Simulation summary

Ca₂N₄SbSc (P2/c) by HSE06 -> calculated energy band gap 2.66 eV
AsSnV₃W₁₃ (I4mm) by r²SCAN -> average volume per atom 16.1 Å³ per atom
Hf₈PdTl₂Zn₂ (I4/mmm) by r²SCAN -> formation energy from the elements -0.18 eV atom⁻¹
Nd3SbTe3 (P213) by PBEsol (remark: 4f levels left out) -> calculated direct gap Eg^dir 0.46 eV
CS₂Ti₂ (P3̄m1) by r²SCAN -> mass per unit volume 3.63 g/cm^3, signed distance to the hull of all other phases (positive above) 182 meV per atom, cohesive energy Ec 5.79 eV atom⁻¹, total DOS at the Fermi energy 0.23 per eV per atom
LiBC (P63/mmc), start: r²SCAN by G0W0 from r2SCAN -> smallest direct quasiparticle gap from G0W0 on top of r2SCAN 2.05 eV, energy difference between the lowest direct and fundamental quasiparticle gaps (G₀W₀, r²SCAN starting point) 0.34 eV
Ge₂HfO₇Sr (C2) by r2SCAN+rVV10 -> average volume per atom 13.6 Å³ per atom
Br₄Mo₃S₇ (R3̄m) by HSE06 -> calculated energy band gap 2.94 eV
C₅Hf₂WZr₂ (P6₃/mmc), Cu in dilute solid solution by r²SCAN -> enthalpy of solution of Cu 2.56 eV, Cu solution enthalpy at saturation 2.56 eV, ΔV per Cu atom 10.9 Å3, solution enthalpy difference (at saturation minus from the element) 0.00 eV
LiMgMn₂Te₄ (I4̄) by r²SCAN -> formation energy from the elements -0.71 eV atom⁻¹
CdO₄U (P2₁/c) by r2SCANh -> formation energy from the elements -2.69 eV atom⁻¹
AlBa₂Ir₂ (C2/c) by r²SCAN -> bulk modulus 71 GPa
CdHf (Cmcm) by PBEsol -> average volume per atom 20.9 Å³ per atom
Nb₃O₁₉P₃Ti₂ (P2/c) by r²SCAN -> shear modulus G 68 GPa, modulus of elasticity 168 GPa
SbW₂ (P4/nmm) by r²SCAN -> bulk modulus 88 GPa
BiCCaFO₄ (Pcca) by a learned potential, harmonic, on a structure that the potential relaxed and DFT didn't -> MLIP-predicted lowest ω_opt(Γ) (< 0 if imaginary) -45 cm-1, ML-potential frequency of the top Gamma-point phonon excluding the LO shift 1527 cm-1, lowest phonon frequency at cell-doubling wavevectors from a machine-learning potential (negative if imaginary) -42 cm-1, largest imaginary phonon frequency from a machine-learning potential (given as negative, 0 if none) -45 cm-1, maximum phonon frequency (machine-learning potential) 1567 cm-1
LiCa3YMg3SeS7 (R3m) by PBEsol -> shear modulus G 40 GPa, modulus of elasticity 98 GPa
AlCdF₆Li (P6₃22) by r2SCAN+rVV10 -> formation energy from the elements -3.29 eV atom⁻¹
Bi₂KNaTe₄ (R3̄m) by r2SCAN+rVV10 -> mass per unit volume 6.00 g/cm^3, signed distance to the hull of all other phases (positive above) 1 meV per atom, cohesive energy Ec 2.83 eV atom⁻¹
β-O₇Si₂Y₂ by DD-RSH-CAM with spin-orbit coupling -> calculated energy band gap 8.63 eV
La3InO6 (Cmc21) by r²SCAN (remark: without LO-TO splitting) -> highest phonon wavenumber at q = 0 (without LO–TO splitting) 583 cm-1
Zr2S (P63/mmc) by r2SCAN+rVV10 -> bulk modulus 128 GPa
ScSe(101̄0) surface (P6₃/mmc) by r²SCAN (remark: on (10−10), next to Sc) -> dissociation barrier of adsorbed NH₃ (r2SCAN) 0.96 eV, TS energy for NH₃ bond scission calculated with the r2SCAN meta-GGA -0.13 eV, r2SCAN dissociative adsorption energy of NH₃ (adjacent fragments) -3.28 eV
Ir19Al14Si28 (I4/mmm), neutral Ir vacancy, Ir-rich by r²SCAN -> E_f -0.44 eV